First-principles data

the coincidence interface of Cu(111) with Mo(110) (matched at 10:8 surface cells, rotated by 5.3°, Mo strained by 0.3% and -1.7%) was studied in r²SCAN (remark: not checked against measurements; an idealized interface), where its work of cleaving inside the Cu, leaving its interfacial layer attached equals 3.09 J/m².

the coincidence interface of Cu(111) with Al-terminated α-Al2O3(0001) (matched at 13:4 surface cells, rotated by 13.9°, Al2O3 strained by -4.2% and -4.2%) was studied in r²SCAN+rVV10 (remark: not checked against measurements; an idealized interface; the partner is strained, as a thick film wouldn't be), where its work of cleaving inside the Cu, leaving its interfacial layer attached equals 3.38 J/m².

the coincidence interface of Cu(001) with TiN(001) (matched at 13:9 surface cells, rotated by 33.7°, TiN strained by 1.5% and 1.5%) was studied in r²SCAN (remark: not checked against measurements; an idealized interface), where its work of cleaving inside the Cu, leaving its interfacial layer attached equals 2.85 J/m².

the coincidence interface of Cu(111) with bcc Ta(110) (matched at 14:10 surface cells, rotated by 10.2°, Ta strained by 3.1% and -2.7%) was studied in r²SCAN (remark: not checked against measurements; an idealized interface), where its work of cleaving inside the Cu, leaving its interfacial layer attached equals 3.08 J/m².